Computed values

- wolframite-type TaScO4, temperature: 300: Boltzmann equation in r2SCAN lattice thermal conductivity (κxx + κyy + κzz)/3 at room temperature in r2SCAN 9.4 W/(m K), lattice contribution to the thermal conductivity along the least conducting axis at room temperature, calculated by solving the BTE with the r²SCAN functional 6.73 W/(m K), κph anisotropy ratio (max/min, 300 K, r2SCAN-BTE) 1.77, average relative linewidth ⟨Γ/ω⟩ at room temperature from the r2SCAN phonon Boltzmann equation 1.6 %, proportion of κL due to wave-like phonon tunnelling at room temperature (Boltzmann equation, r2SCAN) 4 %
- NaAlSi2S6 in Cc, temperature: 300: Boltzmann equation in r2SCAN lattice thermal conductivity (κxx + κyy + κzz)/3 at room temperature in r2SCAN 1.17 W/(m K), lattice contribution to the thermal conductivity along the least conducting axis at room temperature, calculated by solving the BTE with the r²SCAN functional 0.77 W/(m K), κph anisotropy ratio (max/min, 300 K, r2SCAN-BTE) 1.82, average relative linewidth ⟨Γ/ω⟩ at room temperature from the r2SCAN phonon Boltzmann equation 4.1 %, proportion of κL due to wave-like phonon tunnelling at room temperature (Boltzmann equation, r2SCAN) 25 %
- SnBaLi2Se4 in I-42m, temperature: 300: Boltzmann equation in r2SCAN lattice thermal conductivity (κxx + κyy + κzz)/3 at room temperature in r2SCAN 1.94 W/(m K), lattice contribution to the thermal conductivity along the least conducting axis at room temperature, calculated by solving the BTE with the r²SCAN functional 1.61 W/(m K), κph anisotropy ratio (max/min, 300 K, r2SCAN-BTE) 1.31, average relative linewidth ⟨Γ/ω⟩ at room temperature from the r2SCAN phonon Boltzmann equation 2.8 %, proportion of κL due to wave-like phonon tunnelling at room temperature (Boltzmann equation, r2SCAN) 5 %
- hexagonal La2O3 in P-3m1: Boltzmann equation in r2SCAN lattice thermal conductivity (κxx + κyy + κzz)/3 at room temperature in r2SCAN 4.1 W/(m K)
- Co3LuO6 in Cmcm, temperature: 300: Boltzmann equation in r2SCAN lattice thermal conductivity (κxx + κyy + κzz)/3 at room temperature in r2SCAN 34.0 W/(m K), lattice contribution to the thermal conductivity along the least conducting axis at room temperature, calculated by solving the BTE with the r²SCAN functional 14.23 W/(m K), κph anisotropy ratio (max/min, 300 K, r2SCAN-BTE) 3.37, average relative linewidth ⟨Γ/ω⟩ at room temperature from the r2SCAN phonon Boltzmann equation 0.6 %, proportion of κL due to wave-like phonon tunnelling at room temperature (Boltzmann equation, r2SCAN) 1 %
- Sn2AgNa3O6 in C2/m: Boltzmann equation in r2SCAN lattice thermal conductivity (κxx + κyy + κzz)/3 at room temperature in r2SCAN 2.72 W/(m K)
- TiCu4Se4 in P-43m, temperature: 300: Boltzmann equation in r2SCAN lattice thermal conductivity (κxx + κyy + κzz)/3 at room temperature in r2SCAN 3.4 W/(m K), lattice contribution to the thermal conductivity along the least conducting axis at room temperature, calculated by solving the BTE with the r²SCAN functional 3.36 W/(m K), κph anisotropy ratio (max/min, 300 K, r2SCAN-BTE) 1.00, average relative linewidth ⟨Γ/ω⟩ at room temperature from the r2SCAN phonon Boltzmann equation 3.2 %, proportion of κL due to wave-like phonon tunnelling at room temperature (Boltzmann equation, r2SCAN) 3 %
- BeHgF4 in I41/a, temperature: 300: Boltzmann equation in r2SCAN lattice thermal conductivity (κxx + κyy + κzz)/3 at room temperature in r2SCAN 2.39 W/(m K), lattice contribution to the thermal conductivity along the least conducting axis at room temperature, calculated by solving the BTE with the r²SCAN functional 1.76 W/(m K), κph anisotropy ratio (max/min, 300 K, r2SCAN-BTE) 1.54, proportion of κL due to wave-like phonon tunnelling at room temperature (Boltzmann equation, r2SCAN) 16 %
- Sm3Ga5TiO14 in P3, temperature: 300: Boltzmann equation in r2SCAN lattice thermal conductivity (κxx + κyy + κzz)/3 at room temperature in r2SCAN 1.67 W/(m K), lattice contribution to the thermal conductivity along the least conducting axis at room temperature, calculated by solving the BTE with the r²SCAN functional 1.36 W/(m K), κph anisotropy ratio (max/min, 300 K, r2SCAN-BTE) 1.68, mean relative phonon linewidth at room temperature (r2SCAN) 3.5 %, proportion of κL due to wave-like phonon tunnelling at room temperature (Boltzmann equation, r2SCAN) 35 %
- BePbF4 in I41/a, temperature: 300: Boltzmann equation in r2SCAN lattice thermal conductivity (κxx + κyy + κzz)/3 at room temperature in r2SCAN 1.34 W/(m K), lattice contribution to the thermal conductivity along the least conducting axis at room temperature, calculated by solving the BTE with the r²SCAN functional 1.08 W/(m K), κph anisotropy ratio (max/min, 300 K, r2SCAN-BTE) 1.35, average relative linewidth ⟨Γ/ω⟩ at room temperature from the r2SCAN phonon Boltzmann equation 6.5 %, proportion of κL due to wave-like phonon tunnelling at room temperature (Boltzmann equation, r2SCAN) 30 %
- CaZnOS in P63mc: Boltzmann equation in r2SCAN lattice thermal conductivity (κxx + κyy + κzz)/3 at room temperature in r2SCAN 7.09 W/(m K)
- LiCaCl3 in C2/c, temperature: 300: Boltzmann equation in r2SCAN lattice thermal conductivity (κxx + κyy + κzz)/3 at room temperature in r2SCAN 1.35 W/(m K)